{"formula": "AlAsO4", "sg": "I41md", "xc": "r²SCAN+rVV10", "m_e* [m₀]": 0.36}
{"formula": "KSi8As3", "sg": "P21/m", "xc": "r2SCAN meta-GGA", "net magnetic moment μ [μB/atom]": 0.0}
{"formula": "In3Ga5O12", "sg": "Ia-3d", "xc": "HSE06 hybrid DFT", "computed energy band gap [eV]": 3.4}
{"formula": "TiVRe10N6 (titanium vanadium rhenium nitride)", "sg": "P3m1", "xc": "r2SCAN meta-GGA", "average volume per atom [Å³ per atom]": 11}
{"formula": "Ba12Zr9Mo2O36 (barium zirconium molybdenum oxide)", "sg": "Cmmm", "case": "ion: Cu, by: interstitial, directions: 1", "xc": "r²SCAN (on a learned potential's structures, which DFT didn't relax again where its forces were small, with any size correction from that potential's own relaxations)", "migration energy E_m of Cu_i along the easiest route [eV]": 4.47}
{"formula": "NaAgGa2O4 (sodium silver gallium oxide)", "sg": "P-3m1", "xc": "HSE06 hybrid DFT", "net magnetic moment μ [μB/atom]": 0.0}
{"formula": "Ti5TaC6", "sg": "C2/m", "case": "(10-1) surface", "xc": "r2SCAN meta-GGA", "non-dissociative NH3 adsorption energy with the r2SCAN functional [eV]": -0.89}
{"formula": "Ti24Ge5N21", "sg": "R3m", "xc": "r2SCAN meta-GGA", "average volume per atom [Å³ per atom]": 11}
{"formula": "NiTi(PO4)2", "sg": "R3", "xc": "r²SCAN+U", "compression modulus [GPa]": 143}
{"formula": "Bi3MnGe2O11", "sg": "Pnnn", "xc": "r2SCAN meta-GGA", "net magnetic moment μ [μB/atom]": 0.0}
{"formula": "Ga3AlN4", "sg": "Cmcm", "case": "carriers: holes", "xc": "HSE06 hybrid DFT", "smallest principal hole effective mass (HSE06) [m₀]": 0.63, "HSE06-calculated hole mass m_h along the highest-mass direction [m₀]": 2.35, "assured valence-band density of states effective mass at the HSE06 level [m₀]": 2.33, "N_v*K* for holes (HSE06)": 3.4, "assured HSE06 complexity factor for holes": 3.4, "HSE06 minimum direct VB1–VB2 splitting near the VBM [eV]": 0.01}
{"formula": "KCN", "sg": "Pmmn", "xc": "r²SCAN+rVV10", "net magnetic moment μ [μB/atom]": 0.0}
{"formula": "HgGaS2Cl", "sg": "Pca21", "xc": "r²SCAN+rVV10", "average volume per atom [Å³ per atom]": 24}
{"formula": "Zn3(BO3)2", "sg": "Pnnm", "xc": "HSE06 hybrid DFT", "computed E_g (direct) [eV]": 4.76}
{"formula": "HgZn2Be2Te5", "sg": "I-4m2", "xc": "HSE06 hybrid DFT", "computed energy band gap [eV]": 2.0}
{"formula": "Zn16S15 (zinc sulfide)", "sg": "I-43m", "xc": "r²SCAN, harmonic", "lowest Γ-point optical phonon frequency (r2SCAN, negative if imaginary) [cm^-1]": 32, "highest Γ-point phonon frequency without LO-TO splitting (r2SCAN) [cm^-1]": 344, "min. cell-doubling phonon freq. (r2SCAN, imaginary as negative) [cm^-1]": 24, "largest imaginary phonon frequency (r2SCAN, given as negative, 0 if none) [cm^-1]": 0, "max. phonon freq. (r2SCAN) [cm^-1]": 345, "average phonon frequency (r2SCAN) [cm^-1]": 209}
{"formula": "Y3AuO6 (yttrium gold oxide)", "sg": "P-1", "xc": "r2SCAN meta-GGA", "compression modulus [GPa]": 154}
{"formula": "NaPt4Si3 (sodium platinum silicide)", "sg": "P4/mmm", "xc": "r2SCAN meta-GGA", "average volume per atom [Å³ per atom]": 16}
{"formula": "Ir2GeSi", "sg": "P21/c", "case": "(10-1) surface", "xc": "r2SCAN meta-GGA", "electron work function [eV]": 4.8}
{"formula": "CuCo2O3(OH)", "sg": "P21/m", "case": "spin polarization neglected", "xc": "r²SCAN+U", "heat of formation [eV/atom]": -1.1}
{"formula": "NaCu4Cd2ZnGa4", "sg": "P4/mbm", "case": "(201) surface", "xc": "r2SCAN meta-GGA", "electron work function [eV]": 3.8}
{"formula": "intermetallic Ti2CuGa5", "sg": "P4/mmm", "xc": "r2SCAN meta-GGA", "density ρ [g/cc]": 7.18, "energy above the convex hull of competing phases [meV per atom]": -14, "energy of cohesion [eV/atom]": 3.85, "Fermi-level density of states [per eV per atom]": 0.26}
{"formula": "Ti2V2Mo6ZnGe3C8", "sg": "Aem2", "xc": "r2SCAN meta-GGA", "average volume per atom [Å³ per atom]": 12}
{"formula": "Na2BaMg(PO4)2", "sg": "P-3", "xc": "HSE06 hybrid DFT", "computed energy band gap [eV]": 7.1}